Simulation summary

Task: estimate the harmonic transition-state theory on r2SCAN+rVV10//rev-vdW-DF2 result for Al(iPr-amd)(CH₃)₂* → Al(CH₃)₂* + iPr-amd* on Al/Ni-terminated NiAl(110) (iPr-amd: N,N'-diisopropylacetamidinate) (remark: the same calculation in rev-vdW-DF2 missed its lab check on barriers).
Answer: log10 of the reactive sticking coefficient at 300 °C -0.9

Task: estimate the HSE result for a defect pair of a C-for-Al substitution and a Si-for-Al substitution in alpha-aluminum(III) oxide [R-3c] (lowest-energy configuration for each charge state) (remark: not checked against measurements).
Answer: lowest eigenvalue of the elastic dipole tensor in charge state 0 (positive for lattice expansion) -8.3 eV, middle principal value of the elastic dipole tensor P_ij at q = 0 (positive = expands the crystal) -8.3 eV and maximum eigenvalue of the elastic dipole tensor P_ij for q = 0 (positive = expansive) 0.8 eV

Task: estimate the r2SCAN on HSE06 geometries result for a defect pair of a Mg-for-Zn substitution and a Sn-for-Zn substitution in zinc monoxide (ZnO) (charge +1, spin 1/2, about Cs symmetry, nucleus: Sn with 4 O at 2.02 to 2.03 Å, part of the defect and with the most spin) (remark: probably depends on the cell's size; the isotropic part lacks core polarization).
Answer: isotropic ¹¹⁹Sn hyperfine coupling constant A_iso -7801 MHz and anisotropic part (A∥ − a)/2 of the ¹¹⁹Sn hyperfine interaction -0.11 MHz

Task: estimate the harmonic transition-state theory on r2SCAN+rVV10//rev-vdW-DF2 result for the dissociation of adsorbed HCOOH into COOH* and H* on Ru(0001) bearing 1.3 2,3-dimethyl-1,3-butadiene per nm² (1.59 nm² cell, dmbd: 2,3-dimethylbutadiene) (remark: the same calculation in rev-vdW-DF2 missed its lab check on clean surfaces' barriers).
Answer: log10(k_f/s⁻¹) at 200 °C 12.2, log10(k_f/s⁻¹) at 300 °C 12.3, log10(k_f/s⁻¹) at 400 °C 12.3 and common logarithm of the rate constant of the back reaction in s⁻¹ per site, at 300 °C and unit coverages 2.3

Q: What does r2SCAN ΔSCF on r2SCAN+rVV10 geometries give for a Si atom (in SiH3; bonded to 3 H, and to C of the surface) of reacted SiH4 (split into SiH3 (on C) and H (on Si)) on unterminated 4H-SiC(11-20) surface (0.93 nm⁻² coverage) (remark: its lab check passed, but had no case like this; other products may be lower)?
A: The binding energy E_b of the silicon 2p3/2 level with respect to the vacuum level of the surface without adsorbates (calibrated to one measured line) is 106.50 eV, the XPS chemical shift of Si 2p3/2 from the substrate component is 0.96 eV, the initial-state component of the Si 2p3/2 binding energy shift with respect to the substrate line is 0.65 eV and the relaxation contribution to the Si 2p3/2 chemical shift with respect to the substrate peak is 0.31 eV.

Task: estimate the harmonic transition-state theory on rev-vdW-DF2 result for splitting of Hf(NH)F₄* into HfF₄* + NH* on the mixed hafnium/nitrogen-terminated HfN(100) surface (remark: this method missed its lab check on barriers).
Answer: log10(k_f/s⁻¹) at 200 °C -12.0, log10(k_f/s⁻¹) at 300 °C -7.6, log10(k_f/s⁻¹) at 400 °C -4.6 and common logarithm of the rate constant of the back reaction in s⁻¹ per site, at 300 °C and unit coverages 9.2

Task: estimate the r²SCAN result for a Si dangling bond (backed by three Si, a model of the Pb1 centre) with added CH3 near the interface of Si(001) surface covered with Si₄O₅N₂ (distance from interface 2 into the Si: 1.1 Å) (remark: one site in one model; shallow levels aren't counted; a lower structure may be missing; its depth differs with its charge).
Answer: stable defect charge state q from VBM to CBM of Si 0.00 e

Task: estimate the rev-vdW-DF2 result for solid Pb(C15H27Si)2 (C15H27Si has SMILES Cc1c(C)c([Si](C)(C)C(C)(C)C)[c-](C)c1C) (ordered model of a disordered molecular solid, P21/c symmetry, primitive-cell Z = 2) (remark: this method missed its lab check on differences between like compounds; this functional's sublimation energies depend on the pseudopotentials).
Answer: sublimation energy excluding zero-point and thermal contributions 166.7 kJ mol⁻¹, sublimation enthalpy at 298 K from the static energy with a −2RT correction 161.7 kJ mol⁻¹, cohesive energy of the crystal relative to unrelaxed molecules 175.2 kJ mol⁻¹ and monomer relaxation energy E(optimized) − E(crystal geometry) -8.5 kJ mol⁻¹

Q: What does GGA-PBEsol give for the band of the O-H stretch of OH bonded to Hf and Si (one mode per cell) at the reacting site after the step O-HfCl3* + O → O-HfOCl2* + Cl (earlier: HfCl4 binds at O-H and loses Cl as HCl) on (101) surface of α-cristobalite SiO₂ with 4.9 Q³ silanols/nm² (supercell cross-section 1.6 nm²) (remark: not checked against measurements; the product may have lower forms)?
A: The out-of-plane IR intensity per cell is 6.0 km/mol.

Q: What does optB86b-vdW on r2SCAN geometries give for K migration by the vacancy mechanism in Ti2AlC [P63/mmc] (on Al's site, paired with a vacancy of Al) (remark: the same calculation in r2SCAN missed its lab check; a structure wasn't relaxed in its final electronic state)?
A: The diffusion activation energy at constant vacancy concentration is 0.49 eV.

Q: What does r²SCAN give for a Ga atom (bonded to 4 O; 3.61 Å from the defect) at an O vacancy holding one H (charge +1; as H on metal; the missing O was bonded to 2 Ga and 1 Zn; nearest metals Zn at 1.9 Å, Ga at 2.0 Å, Ga at 3.1 Å, Zn at 3.3 Å and Zn at 3.5 Å) in amorphous Ga-Zn mixed oxide with a molar Ga-to-Zn ratio of 1:1 (remark: not checked against measurements; a learned potential made the glass; without the cell's charged background, about 0.2 eV higher per unit of positive charge; with the core hole its sign may differ)?
A: The Ga 1s BE shift (initial state only) vs. mean Ga BE of the defect-free film is 0.25 eV and the initial-state ΔBE(Ga 1s) vs. the same atom without the defect is 0.04 eV.

Q: What does PBEsol ΔSCF on r2SCAN geometries give for a Hf atom (bonded to 5 O at 2.05 to 2.42 Å and 1 Ti at 3.03 Å; 3.8 Å from the defect's centre; 2.7 Å into the orthorhombic Hf0.5Zr0.5O2 from the electrode's outer plane that the polarization points away from) at F on O's site (1.4 Å outside the electrode's outer plane that the polarization points away from) in a stack of TiN(111)/orthorhombic Hf₀.₅Zr₀.₅O₂/TiN(111) stack (remark: atoms' shifts narrowly missed their lab check; one small model of the interface; atoms move off their sites; the stack's own moments are left out; without the defect, a final state screened by an electron from the metal, up to 1 eV under the poorly screened one; a final state screened by an electron from the metal, up to 1 eV under the poorly screened one; the frozen core made Hf's shifts 21% too large in test molecules)?
A: The Hf 4f BE shift vs. the same atom without the defect is -0.22 eV, the initial-state contribution to the Hf 4f core-level shift relative to the same atom without the defect is -0.15 eV and the final-state contribution to the Hf 4f core-level shift relative to the same atom without the defect is -0.07 eV.

Task: estimate the RPBE on r2SCAN+rVV10 geometries result for wurtzite AlN(0001) sandwiched between short-circuited Ru(0001) electrodes (8 cation planes thick, hcp Ru strained to fit the film, abrupt single-domain model, with 1 N added for each outermost cation at its top interface, polarized away from the top interface) (remark: not checked against measurements; includes any change in the interface's reconstruction).
Answer: energy of the N-enriched interface relative to the stoichiometric one (N₂ reservoir at 0 K, no corrections) 1.28 eV per N added

Task: estimate the harmonic transition-state theory on RPBE//rev-vdW-DF2 result for Ti(CH₃)Cl₃(a) → Ti(CH₂)Cl₃(a) + H(a) on the Al-terminated (110) face of Al₃Ti.
Answer: log10(k_f/s⁻¹) at 200 °C 0.4, log10(k_f/s⁻¹) at 300 °C 2.6, log10(k_f/s⁻¹) at 400 °C 4.2, common logarithm of the rate constant of the back reaction in s⁻¹ per site, at 300 °C and unit coverages 6.6 and log10 of the reactive sticking coefficient at 300 °C -8.6

Task: estimate the HSE06 on r2SCAN geometries result for an O atom (bonded to 2 In and 1 Ga; 2.59 Å from the defect) at an O vacancy (charge +2; the missing O was bonded to 2 In and 2 Ga; nearest metals In at 2.0 Å, Ga at 2.3 Å, Ga at 2.4 Å, In at 2.5 Å and In at 3.5 Å) in amorphous In-Ga mixed oxide with a molar In-to-Ga ratio of 1:2 (remark: such values missed their lab check; a learned potential made the glass).
Answer: electric quadrupole coupling constant C_Q of the O-17 nucleus 6.28 MHz

Task: estimate the HISS result for a regular Si-Si bond with an added F atom near the SiO₂/Si₀.₇₅Ge₀.₂₅(001) interface, Si₀.₇₅Ge₀.₂₅ strained to Si (1.5 Å from interface 1 on the Si₀.₇₅Ge₀.₂₅ side) (remark: one site in one model; the passivant doesn't stay bonded at the defect; the defect moves or rebonds away from this site; its depth differs with its charge; not checked against measurements).
Answer: energy gain on capture of a free F atom (positive if bound) without change of the charge state 0 4.50 eV, binding energy with respect to free atomic fluorine for a mid-gap Fermi level in Si₀.₇₅Ge₀.₂₅ (positive means favourable) 4.50 eV and BE w.r.t. free F atom (positive = bound, E_F at Si₀.₇₅Ge₀.₂₅ CB edge) 4.68 eV